{"compound": "Al0.67Sc0.33N (wurtzite), B content 8.33% of cation sites", "system": "Al28Sc16B4N48 SQS (one configuration), (0001) film strained biaxially by -1%, homogeneous +P to -P or reverse switching through the layered hexagonal structure", "method": "LDA", "remark": "the same calculation in r2SCAN+rVV10 missed its lab check; real films switch at far lower fields", "intrinsic coercive field from the maximum slope of the switching path, forward [MV/cm]": 19.0, "intrinsic coercive field for backward switching, from the steepest slope of the energy path [MV/cm]": 33.1}
{"compound": "AlN (wurtzite), Y content 16.7% of cation sites", "system": "Al40Y8N48 SQS (one configuration), (0001) film strained biaxially by +3%, homogeneous +P to -P or reverse switching through the layered hexagonal structure", "method": "r2SCAN", "remark": "the same calculation in r2SCAN+rVV10 missed its lab check; real films switch at far lower fields", "intrinsic coercive field from the maximum slope of the switching path, forward [MV/cm]": 22.7, "intrinsic coercive field for backward switching, from the steepest slope of the energy path [MV/cm]": 22.6}
{"compound": "AlN (wurtzite), La content 8.33% of cation sites", "system": "Al44La4N48 SQS (one configuration), (0001) film strained biaxially by -2%, homogeneous +P to -P or reverse switching through the layered hexagonal structure", "method": "PBEsol", "remark": "the same calculation in r2SCAN+rVV10 missed its lab check; real films switch at far lower fields", "intrinsic coercive field from the maximum slope of the switching path, forward [MV/cm]": 47.3, "intrinsic coercive field for backward switching, from the steepest slope of the energy path [MV/cm]": 45.3}
{"compound": "wurtzite-type GaN doped with magnesium on 2.08% of the cation sites and oxygen on 2.08% of the anion sites", "system": "0 GPa, one Ga47MgN47O quasirandom supercell, spatially uniform +P to −P switching through P6_3/mmc", "method": "r2SCAN", "remark": "the same calculation in r2SCAN+rVV10 missed its lab check; real films switch at far lower fields", "intrinsic coercive field from the maximum slope of the switching path, forward [MV/cm]": 38.6, "intrinsic coercive field for backward switching, from the steepest slope of the energy path [MV/cm]": 38.6}
{"compound": "GaN (wurtzite), Y content 8.33% of cation sites", "system": "Ga44Y4N48 SQS (one configuration), (0001) film strained biaxially by +1%, homogeneous +P to -P or reverse switching through the layered hexagonal structure", "method": "PBEsol", "remark": "the same calculation in r2SCAN+rVV10 missed its lab check; real films switch at far lower fields", "intrinsic coercive field from the maximum slope of the switching path, forward [MV/cm]": 35.7, "intrinsic coercive field for backward switching, from the steepest slope of the energy path [MV/cm]": 35.7}
{"compound": "wurtzite GaN with Mg on 25% of the cation sites and Hf on 25% of the cation sites", "system": "stress-free, one quasi-random Ga24Mg12Hf12N48 cell, uniform polarization reversal through the layered hexagonal structure", "method": "r2SCAN", "remark": "the same calculation in r2SCAN+rVV10 missed its lab check; real films switch at far lower fields", "intrinsic coercive field from the maximum slope of the switching path, forward [MV/cm]": 12.0, "intrinsic coercive field for backward switching, from the steepest slope of the energy path [MV/cm]": 13.0}
{"compound": "polar orthorhombic (Pca21) HfO2 with Ba on 3.12% of the cation sites and compensating vacancies on 1.56% of the O sites", "system": "uniform cation-plane-crossing switching path through Pbcm (oxygen crosses), (001) film, ε_biax = +1%, one quasirandom Hf31BaO63 cell", "method": "r2SCAN", "remark": "the same calculation in r2SCAN+rVV10 missed its lab check; real films switch at far lower fields", "intrinsic coercive field from the maximum slope of the switching path, forward [MV/cm]": 20.0, "intrinsic coercive field for backward switching, from the steepest slope of the energy path [MV/cm]": 18.7}
{"compound": "polar orthorhombic (Pca21) ZrO2 with N on 3.12% of the anion sites and compensating vacancies on 1.56% of the O sites", "system": "stress-free, Zr32O61N2 cell, uniform polarization reversal with the polar and spacer layers swapping roles", "method": "PBEsol", "remark": "the same calculation in r2SCAN+rVV10 missed its lab check; real films switch at far lower fields", "intrinsic coercive field from the maximum slope of the switching path, forward [MV/cm]": 9.2, "intrinsic coercive field for backward switching, from the steepest slope of the energy path [MV/cm]": 5.1}
{"compound": "Pca2₁ HfO2", "system": "-2% biaxially strained (101) film, homogeneous polarization reversal by polar/spacer layer interchange", "method": "LDA", "remark": "the same calculation in r2SCAN+rVV10 missed its lab check; real films switch at far lower fields", "intrinsic coercive field from the maximum slope of the switching path, forward [MV/cm]": 14.5, "intrinsic coercive field for backward switching, from the steepest slope of the energy path [MV/cm]": 14.5}
{"compound": "Y–Ti co-doped polar o-phase Hf0.5Zr0.5O2 (Pca2_1) with Y on 6.25% and Ti on 3.12% of cation sites, compensated by vacancies on 1.56% of O sites", "system": "all stresses relaxed to zero, one SQS model Zr15Hf14Y2TiO63, homogeneous (not domain-wall) switching with polar and spacer layers swapped", "method": "PBEsol", "remark": "the same calculation in r2SCAN+rVV10 missed its lab check; real films switch at far lower fields", "intrinsic coercive field from the maximum slope of the switching path, forward [MV/cm]": 9.2, "intrinsic coercive field for backward switching, from the steepest slope of the energy path [MV/cm]": 7.9}
{"compound": "polar orthorhombic (Pca21) ZrO2 with Sr on 3.12% of the cation sites and compensating vacancies on 1.56% of the O sites", "system": "(001) film at -3% biaxial strain, one quasi-random Zr31SrO63 cell, uniform polarization reversal with the polar and spacer layers swapping roles", "method": "r2SCAN+rVV10", "remark": "this method missed its lab check; real films switch at far lower fields", "intrinsic coercive field from the maximum slope of the switching path, forward [MV/cm]": 10.0, "intrinsic coercive field for backward switching, from the steepest slope of the energy path [MV/cm]": 7.9}
{"compound": "magnesium- and zirconium-codoped wurtzite AlN, with 25% and 25% of cation sites occupied, respectively", "system": "0 GPa, one Al24Mg12Zr12N48 quasirandom supercell, spatially uniform +P to −P switching through P6_3/mmc", "method": "PBEsol", "remark": "the same calculation in r2SCAN+rVV10 missed its lab check; real films switch at far lower fields", "intrinsic coercive field from the maximum slope of the switching path, forward [MV/cm]": 4.9, "intrinsic coercive field for backward switching, from the steepest slope of the energy path [MV/cm]": 5.5}
{"compound": "Lu/Ta co-substituted Pca2₁ Hf0.5Zr0.5O2 (Lu on 6.25% of cation sites, Ta on 6.25% of cation sites)", "system": "all stresses relaxed to zero, one SQS model Hf14Zr14Lu2Ta2O64, homogeneous (not domain-wall) switching with polar and spacer layers swapped", "method": "PBEsol", "remark": "the same calculation in r2SCAN+rVV10 missed its lab check; another path to the same state is lower; real films switch at far lower fields", "intrinsic coercive field from the maximum slope of the switching path, forward [MV/cm]": 14.9, "intrinsic coercive field for backward switching, from the steepest slope of the energy path [MV/cm]": 14.9}
{"compound": "Y–Sc co-doped polar o-phase Hf0.5Zr0.5O2 (Pca2_1) with Y on 3.12% and Sc on 3.12% of cation sites, compensated by vacancies on 1.56% of O sites", "system": "cell relaxed to zero stress, single Hf15Zr15YScO63 SQS, all units switched together through Pbcm, oxygen penetrating the cation planes", "method": "r2SCAN+rVV10", "remark": "this method missed its lab check; real films switch at far lower fields", "intrinsic coercive field from the maximum slope of the switching path, forward [MV/cm]": 17.0, "intrinsic coercive field for backward switching, from the steepest slope of the energy path [MV/cm]": 16.1}
{"compound": "polar orthorhombic (Pca21) Hf0.5Zr0.5O2 with Lu on 12.5% of the cation sites and compensating vacancies on 3.12% of the O sites", "system": "stress-free, one quasi-random Hf14Zr14Lu4O62 cell, uniform polarization reversal with oxygen crossing the cation planes, through Pbcm", "method": "PBEsol", "remark": "the same calculation in r2SCAN+rVV10 missed its lab check; real films switch at far lower fields", "intrinsic coercive field from the maximum slope of the switching path, forward [MV/cm]": 23.9, "intrinsic coercive field for backward switching, from the steepest slope of the energy path [MV/cm]": 29.3}
{"compound": "GaN (wurtzite), Dy content 8.33% of cation sites", "system": "0 GPa, one Ga44Dy4N48 quasirandom supercell, spatially uniform +P to −P switching through P6_3/mmc", "method": "r2SCAN", "remark": "the same calculation in r2SCAN+rVV10 missed its lab check; real films switch at far lower fields", "intrinsic coercive field from the maximum slope of the switching path, forward [MV/cm]": 35.3, "intrinsic coercive field for backward switching, from the steepest slope of the energy path [MV/cm]": 35.2}